Computed values

r2SCAN meta-GGA predicts that theta-phase CuAl₂, (112)[1-10] symmetric tilt GB, Ru on Al site (one solute atom per 0.83 nm²) (remark: not checked against measurements; a lower, rearranged form isn't counted) has a ΔE_seg for the lowest-energy segregation site, bulk CuAl₂ substitutional reference (negative = attractive) of -1.05 eV.

PBE0-D4//rev-vdW-DF2 predicts that solid Ga(PMe3)ClH2 (molecular crystal, space group P21, 2 formula units per primitive cell) (remark: the same calculation in rev-vdW-DF2 missed its lab check on differences between like compounds) has a magnitude of the static lattice energy (vibrations neglected) of 98.2 kJ/mol, a heat of sublimation at 298 K of 93.2 kJ/mol and a change in D4 dispersion energy on sublimation (static, gas minus crystal) of 69.3 kJ/mol.

HSE06 hybrid DFT gives Ag on Si's site next to interstitial H in diamond cubic Si [Fd-3m] (charge +1, spin 1/2, about C1 symmetry, nucleus: H with 1 Si at 1.55 Å and 1 Ag at 1.77 Å, part of the defect, 2.97 Å from the atom with the most spin) an A_iso(¹H) of -9.61 MHz, a ¹H dipolar hyperfine coupling T (A∥ = a_iso + 2T) of 2.72 MHz, a Voronoi atomic spin population ρ of 0.026 electrons, a Ns↑ − Ns↓ in the atom's PAW sphere of -0.002 electrons and an integrated p spin density inside the atomic PAW sphere of 0.001 electrons.

r2SCAN on r2SCAN+rVV10 geometries gives one HCl molecule in non-crystalline SiO₂ (at one cell's bottleneck, in a ring of 8 Si and 8 O atoms, centred 2.03 Å from the nearest atom of the undisturbed glass, closest contact H to O 1.91 Å) (remark: not checked against measurements; a learned potential made the glass) an activation energy for permeation, from the gas phase to the top of the easiest path through the glass of 1.48 eV and a migration barrier from the lowest-energy site to the highest saddle point on the most favorable path through the glass of 1.70 eV.

PBEsol on HSE06 geometries predicts that the vacancy-Sn pair (V_In–Sn_In) in bixbyite In₂O₃ (charge -1, spin 1/2, on the In site with 6 O at a mean 2.18 Å and the In site with 6 O at a mean 2.19 Å, about C1 symmetry, nucleus: In with 6 O at 2.11 to 2.24 Å, 2.23 Å from the atom with the most spin) (remark: this charge is never the stable one) has an e²Qq/h of ¹¹⁵In of 121 MHz and a Voronoi atomic spin population ρ of -0.004 electrons.

a collision-limit estimate on r2SCAN-D4//PBE0-D3(BJ) gives the gas-phase reaction ZrCl3(NSi2H6) → ZrCl3 + NSi2H6 (NSi2H6: disilylamido) (remark: not checked against measurements) an upper limit of log10 k∞ (k∞ in s⁻¹) at 200 °C of -28.0, an upper limit of log10 k∞ (k∞ in s⁻¹) at 300 °C of -19.7 and an upper limit of log10 k∞ (k∞ in s⁻¹) at 400 °C of -13.9.

rev-vdW-DF2 predicts that the sublimation Ga2(C6H12NO)2(Me)4(s) → Ga2(C6H12NO)2(Me)4(g) (C6H12NO has SMILES CC([O-])=NC(C)(C)C) (molecular crystal, space group P-1, hypothetical packing copied from the Al analogue) (remark: this method missed its lab check on differences between like compounds; a free molecule has an imaginary mode; this functional's sublimation energies depend on the pseudopotentials) has a magnitude of the static lattice energy (vibrations neglected) of 123.9 kJ/mol, a heat of sublimation at 298 K of 116.8 kJ/mol, a rigid-molecule static sublimation energy (in-crystal molecular geometry) of 130.2 kJ/mol and an intramolecular energy change on going from the crystal conformation to the relaxed gas-phase conformation of -6.2 kJ/mol.

optB88-vdW//rev-vdW-DF2 gives MoOCl₃_ads on molybdenum (321) (remark: the same calculation in rev-vdW-DF2 missed its lab check on binding energies; some starts fell apart, so it may be short-lived) a G_ads (harmonic), 10 Pa, 200 °C of -4.82 eV, a G_ads (harmonic), 10 Pa, 300 °C of -4.51 eV and a G_ads (harmonic), 10 Pa, 400 °C of -4.21 eV.